Computed values

Task: estimate the TASK result for interstitial hydrogen near the interface between amorphous Al2O3 and the underlying amorphous SiO2 (2.5 Å into the amorphous Al2O3 from interface 2, bonded to 1 O at charge +1, bonded to 2 Al at charge -1) (remark: one site in one model; shallow levels aren't counted; its depth differs with its charge).
Answer: stable charge with the Fermi level at the VBM of amorphous Al2O3 1 e and stable charge with the Fermi level at the CBM of amorphous Al2O3 -1 e